First-principles data

When the (110) facet of ordered In0.5Al0.5S [C2/m] (5.1 Å thick) is calculated with hybrid DFT (HSE06), the calculated band gap is 3.33 eV.
When the (001) facet of lithium tin fluoride Li2SnF6 [P4_2/mnm] (4.6 Å thick) is calculated with MS-PBEl, the calculated band gap is 6.31 eV.
When the (10-10) facet of GdPt2In intermetallic [P6_3/mmc] (3.9 Å thick) is calculated with hybrid DFT (HSE06), the calculated band gap is 0.00 eV.
When AlGa3Sb2As2 [Amm2] is calculated with sX-LDA, the calculated band gap is 0.52 eV.
When Cd2SnS4 [I-42m] is calculated with DFT (r2SCAN), the calculated band gap is 2.11 eV.
When the (111) surface of Co8N [Fm-3m] (12.3 Å film) is calculated with PBEsol+DMFT, the calculated band gap is 0.00 eV.
When the (10-10) facet of lanthanum vanadium nitride LaVN2 [P3_121] (6.4 Å thick) is calculated with DFT-LDA, the calculated band gap is 0.00 eV.
When matlockite-type BaFI is calculated with HSE06@PBE, the calculated band gap is 4.83 eV.
When Hg3Zn3Se4Te2 [Cm] is calculated with DFT (r2SCAN), the calculated band gap is 0.29 eV.
We ran SG4 on SrNi4Sn2 [I4/mcm] and found that its calculated band gap is 0.00 eV.
We ran HSE06+D3 on a two-dimensional (2D) nanosheet of ordered Hf0.75Ti0.25Se2 [R-3m] (number of layers: 1) and found that its calculated band gap is 0.89 eV.
When Rb2NiBr4Cl2 [I4/mmm] is calculated with SG4, the calculated band gap is 0.00 eV.
When a two-dimensional (2D) nanosheet of AsSBr [P2_1/m] (3 ML) is calculated with HISS, the calculated band gap is 2.26 eV. In the lab, bulk AsSBr (phase not stated) shows a band gap of 2.5 eV (temperature dependence of conductivity).
We ran HISS on the (110) facet of V5Al4 intermetallic [I4/mmm] (6.1 Å thick) and found that its calculated band gap is 0.00 eV.
We ran HSE03 on SnGeSe4 [P21/m] and found that its calculated band gap is 0.64 eV.
We ran hybrid DFT (HSE06) on the (001) facet of yttrium gallium fluoride YGaF6 [Fm-3m] (8.1 Å thick) and found that its calculated band gap is 7.52 eV.
We ran BEEF-vdW on the (101) surface of NiAuSn4 [P4/mmm] (14.9 Å film) and found that its calculated band gap is 0.00 eV.
We ran HSE06+D3 on ordered Al1.5Ga0.5Te5 [P1] and found that its calculated band gap is 1.24 eV.
When Mo5Ir4Ni intermetallic [P4/mmm] is calculated with hybrid DFT (HSE06), the calculated band gap is 0.00 eV.
When MnP-type ZrTe is calculated with hybrid DFT (HSE06), the calculated band gap is 0.00 eV.
We ran N12-SX on a two-dimensional (2D) nanosheet of ordered MoS1.5Te0.5 [P2/m] (3 ML) and found that its calculated band gap is 1.27 eV.
When the (110) facet of GeSi2 [I4_1/amd] (d_slab = 8.3 Å, hydrogen termination) is calculated with WC, the calculated band gap is 1.40 eV.
When ullmannite-type IrSbSe is calculated with SCAN, the calculated band gap is 1.41 eV.
When the (100) facet of PtPd6Au2 intermetallic [C2/m] (16.7 Å thick) is calculated with DFT (PBEsol), the calculated band gap is 0.00 eV.
We ran DFT (r2SCAN) on a (001) film of Ta3Mo4 (about 11 Å thick ({100} on the underlying cubic axes)) and found that its calculated band gap is 0.00 eV.
When a (110) film of LaAu2 (about 8 Å thick, with Ag for the outermost Au) is calculated with hybrid DFT (HSE06), the calculated band gap is 0.00 eV.
When TiCu3 intermetallic [Pm-3m] is calculated with hybrid DFT (HSE06), the calculated band gap is 0.00 eV.
We ran HSE12s+SOC on a (001) surface slab of AuBi intermetallic (~12 Å thick, outermost Au replaced by Ag) and found that its calculated band gap is 0.00 eV.
When the (10-10) facet of platinum bismuth telluride Pt3Bi4Te2 [P31m] (12.2 Å thick) is calculated with HISS, the calculated band gap is 0.00 eV.
When the (11-20) facet of Pd2NiAu intermetallic [R-3m] (9.6 Å thick) is calculated with HISS, the calculated band gap is 0.00 eV.
We ran DFT (PBEsol) on the (100) surface of VNiSi [Pnma] (14.8 Å film) and found that its calculated band gap is 0.00 eV.
We ran HSE03+SOC on the (100) facet of ordered InSe0.5S0.5 [P2/m] (9.3 Å thick) and found that its calculated band gap is 0.00 eV.